Computed values

Within DFT (r2SCAN), Sc2Ag3GeSe6 in C2/m is found to have an absolute value of eQV_zz/h at the germanium nucleus of 4.90 MHz and a Ge NQR frequency ν_NQR (highest line) of 0.782 MHz.